Simulation summary

Q: What does PET-OMat-S (machine-learned potential) give for FePtSb6 [C2/m]?
A: The minimum optical phonon frequency ω_min at the Γ point (imaginary modes negative) is 69.56 cm⁻¹.

Task: estimate the MACE-MPA-0 (machine-learned potential) result for monoclinic Zr6Sn3N2 [C2/m].
Answer: minimum optical phonon frequency ω_min at the Γ point (imaginary modes negative) 85.07 cm⁻¹

Task: estimate the DFT-PBEsol result for tetragonal Cr6AlSi [P4/mmm] (remark: doubtful).
Answer: minimum optical phonon frequency ω_min at the Γ point (imaginary modes negative) 175.8 cm⁻¹

Q: What does PET-MAD-S 1.6 (machine-learned potential) give for Ti3TaZn2C2 [P3m1]?
A: The minimum optical phonon frequency ω_min at the Γ point (imaginary modes negative) is 63.11 cm⁻¹.